At the PBEsol level, Fe3Co7 in Amm2 shows a net spin moment of 1.8 μB per atom.

At the PBE+U level, GeCrO3 in No. 2 shows a net spin moment of 0.0 μB per atom.

At the PBE level, BaCrO2 in No. 123 (-2% biaxial strain in the (001) plane) shows a net spin moment of 0.0 μB per atom.

At the PBE+U level, Cs3FeO3 in No. 14 shows a net spin moment of 0.0 μB per atom.

At the WC level, ordered W0.5Mo0.5Co3 in No. 187 (-0.8% biaxial strain in the (11-20) plane) shows a net spin moment of 0.1 μB per atom.

At the PBE level, alpha-MnS in No. 225 (-2.4% biaxial strain in the (001) plane) (remark: not the ground state) shows a net spin moment of 2.2 μB per atom.

At the PBE level, Hf3CrC2N2 in No. 99 (+1% biaxial strain in the (001) plane, other dimensions held) shows a net spin moment of 0.4 μB per atom.

According to r2SCAN, SrFe4O7 in C2/c has a net spin moment of 0.0 μB per atom.

According to HSE03, MgCuZnO3 in No. 156 has a net spin moment of 0.2 μB per atom.

At the PBEsol level, RuCoNi in P21/m (+1.5% biaxial strain in the (100) plane, other dimensions held) shows a net spin moment of 0.5 μB per atom.

According to PBE+U, Cr2Si2O7 in No. 12 has a net spin moment of 0.0 μB per atom.

According to PW91, Fe3Pt2Pd3Ag4 in No. 10 (remark: not the ground state) has a net spin moment of 0.9 μB per atom.

As measured, PdCo (phase not stated) has a saturation moment per atom of 1.16 μB. At the PBEsol level, PdCo in R-3m (remark: not the ground state) shows a net spin moment of 0.0 μB per atom.

According to PBEsol, Nb3Co3Ge2Si in No. 189 (-3% biaxial strain in the (10-10) plane) has a net spin moment of 0.1 μB per atom.

At the mBJ level, PbBiFeTiO6 in No. 44 (+3% biaxial strain in the (001) plane) shows a net spin moment of 0.5 μB per atom.

At the PBEsol level, TiNbCo4 in Pmma (remark: doubtful) shows a net spin moment of 0.2 μB per atom.